Within r²SCAN, Sc5Cu4Au (space group P4/mmm) is found to have an energy of formation of -0.39 eV per atom.
Within r2SCAN + spin-orbit coupling, Au1 Rb1 (space group Pm-3m) is found to have a valence spin splitting of 0.00 meV, a valence spin splitting coefficient α of 0.00 eV Å, a conduction spin splitting of 0.00 meV and a conduction spin splitting coefficient α of 0.00 eV Å.
As1 Pd5 (space group C2/m) was studied in r²SCAN, where its field gradient Vzz (As) equals 3.03 ×10²¹ V/m², its field gradient's asymmetry (As) equals 0.65, its quadrupole coupling size (As) equals 22.8 MHz and its highest NQR line (As) equals 12.2 MHz.
Within r²SCAN, Ag1 Ca2 Rh1 (space group P4/mmm) is found to have a field gradient Vzz (Ag) of -0.21 ×10²¹ V/m² and a field gradient's asymmetry (Ag) of 0.00.
Within r²SCAN, AgAu3InGa (space group P21/m) is found to have a computed band gap of 0.00 eV.
Nb1 Pt2 Rh1 (space group P4/mmm) was studied in r²SCAN, where its mean Bader charge (Nb) equals 1.65 e, its mean Bader charge (Rh) equals -0.29 e and its mean Bader charge (Pt) equals -0.68 e.
NpPu4O10 (space group I4/m) was studied in r2SCAN+U, where its net moment equals 1.27 μB per atom.
Within r2SCAN+rVV10, Cs2 S10 Sb2 Sn3 (space group P2_1/c) is found to have a field gradient Vzz (Cs) of -8.95 ×10²¹ V/m², a field gradient's asymmetry (Cs) of 0.06, a quadrupole coupling size (Cs) of 0.742 MHz, a highest NQR line (Cs) of 0.159 MHz, a field gradient Vzz (Sb) of -26.9 ×10²¹ V/m² and a field gradient's asymmetry (Sb) of 0.35.
Within r²SCAN, Sc2MgRh4In (space group R-3m) is found to have a states at the Fermi level of 0.33 per eV per atom.
Au1 Rb1 Se3 Th1 (space group Cmcm) was studied in r2SCAN+rVV10, where its electron mass (along a) equals 0.33 m_e, its electron mass (along b) equals 0.38 m_e and its electron mass (along c) equals 0.42 m_e.
Within r²SCAN, Co1 Cu1 Ti2 (space group Fm-3m) is found to have a net moment of 0.01 μB per atom.
Cd1 Cs2 P2 Rb2 (space group R-3m) was studied in r2SCAN+rVV10, where its volume equals 42.0 Å³ per atom.
Within r²SCAN, Ba1 F6 Ti1 (space group R-3m) is found to have an electron mass (in the ab plane) of 10 m_e and an electron mass (along c) of 12 m_e.
Pt2Ag2Au3 (space group C2/m) was studied in r²SCAN, where its electrons per atom (filled shells, Pt 5d) equals 9.2, its band centre from the Fermi level (filled shells, Pt 5d) equals -2.45 eV, its electrons per atom (filled shells, Ag 4d) equals 9.8, its band centre from the Fermi level (filled shells, Ag 4d) equals -4.48 eV, its electrons per atom (filled shells, Au 5d) equals 9.8 and its band centre from the Fermi level (filled shells, Au 5d) equals -4.27 eV.
LaCuSnS3 (space group Cmcm) was studied in r2SCAN + spin-orbit coupling, where its valence spin splitting equals 0.00 meV, its valence spin splitting coefficient α equals 0.00 eV Å, its conduction spin splitting equals 0.00 meV and its conduction spin splitting coefficient α equals 0.00 eV Å.
Within r2SCAN + spin-orbit coupling, CsIO3 (space group R3m) is found to have a valence spin splitting of 26 meV, a valence spin splitting coefficient α of 0.25 eV Å, a conduction spin splitting of 61 meV and a conduction spin splitting coefficient α of 0.59 eV Å.
Sb2 Sc1 Ti3 (space group I4mm) was studied in r²SCAN, where its interband ε2 (0.5 eV) equals 57, its interband ε2 (0.75 eV) equals 45, its interband ε2 (1 eV) equals 34, its interband ε2 (1.25 eV) equals 26, its interband ε2 (1.5 eV) equals 21 and its interband ε2 (2 eV) equals 14.
Within r²SCAN, Au2 Cu1 Zn3 (space group Cmmm) is found to have a nearest neighbours (Cu–Zn) of 2.63 Å and a nearest neighbours (Au–Zn) of 2.66 Å.
Ni1 O4 Ti1 Zn1 (space group P4_122) was studied in HSE06, where its computed least direct gap equals 3.97 eV.
Hf1 In3 Zr2 (space group Cmmm) was studied in r²SCAN, where its states at the Fermi level per eV per atom of its element (Hf 5d) equals 0.90, its states at the Fermi level per eV per atom of its element (Zr 4d) equals 0.89, its states at the Fermi level per eV per atom of its element (In 5s) equals 0.024 and its states at the Fermi level per eV per atom of its element (In 5p) equals 0.17.
Within r²SCAN, BaSb2O6 (space group P-31m) is found to have a mean Bader charge (Ba) of 1.72 e, a mean Bader charge (Sb) of 3.04 e and a mean Bader charge (O) of -1.30 e.
Within r²SCAN, Co1 Mn3 (space group Cmcm) is found to have a permittivity at 633 nm (ε1) of 9.3 and a permittivity at 633 nm (ε2) of 26.
Li1 Pa1 Rb1 Te4 (space group P2_1/m) was studied in r2SCAN+rVV10, where its states at the Fermi level per eV per atom of its element (Pa 6d) equals 0.043, its states at the Fermi level per eV per atom of its element (Pa 5f) equals 0.71, its states at the Fermi level per eV per atom of its element (Te 5s) equals 0.004 and its states at the Fermi level per eV per atom of its element (Te 5p) equals 0.074.
Within r²SCAN, Ca1 Nb3 Se6 (space group P6_3/mcm) (remark: metallic, and in good metals electrons carry most of the heat) is found to have a bulk over shear modulus of 1.56, a longitudinal sound speed of 4.39 km/s, a transverse sound speed of 2.58 km/s, a mean sound speed of 2.86 km/s, a Debye temperature of 297 K and a minimum lattice thermal conductivity of 0.64 W/(m K).